Compound & Symmetry & System & Method & Remark & Total magnetic moment per atom [Bohr magnetons per atom] & lab value \\
\hline
La2TiGaO6 & #123 & - & PBE & - & 0.07 & - \\
Cu3Au-type PtNi3 & - & keeping the MnNi3 lattice & WC & - & 0.52 & unstrained PtNi3 (Cu3Au type (L1_2), ordered, Pm-3m): saturation moment per atom 0.38 μB (annealed, ordered; extrapolated to 0 K) \\
MgMnGe & P4/nmm & -2.25% uniaxial strain along [001], other dimensions held & PBE & - & 0.68 & - \\
Rb2CoBi2 & #63 & - & PBE & - & 0.24 & - \\
TiMo2NbCo8 & P3m1 & - & r2SCAN & doubtful & 1.19 & - \\
Fe2Co3Ni3 & #115 & - & PBE & - & 1.51 & - \\
KCrF3 & Pm-3m & - & r2SCAN & - & 0.80 & - \\
CeZn5 & #191 & - & PBE & - & 0.19 & - \\
EuRhAl4 & #51 & - & PBE+U & - & 0.00 & - \\
KNiSnO4 & #62 & - & PBE+U & - & 0.00 & - \\
Sr5Fe2WO10 & #139 & - & r2SCAN & - & 0.00 & - \\
FeTe & #67 & under biaxial strain of +2.4% in the (001) plane & rev-vdW-DF2 & - & 0.00 & - \\
KCrS2 & R-3m & -2.4% biaxial strain in the (0001) plane & r2SCAN & - & 0.75 & - \\
Ba2MnOs4Si4 & #63 & - & PBE & - & 0.36 & - \\
CaSrFeBiO6 & F-43m & at 4 GPa & r2SCAN & - & 0.33 & - \\
Cr2SbTe & #187 & (0001)-plane biaxial strain: +2.4%, cell clamped out of plane & HSE06 & - & 1.75 & - \\